Computed values

At the WC level, MoTiSi<sub>4</sub> (space group P2<sub>1</sub>/m) (remark: doubtful: it includes the strain energy of another functional's geometry) shows a formation enthalpy of -0.40 eV atom⁻¹. According to PET-OMat-S (machine-learned potential), AgCuAl3 (space group P3m1) has a formation enthalpy of -0.06 eV atom⁻¹.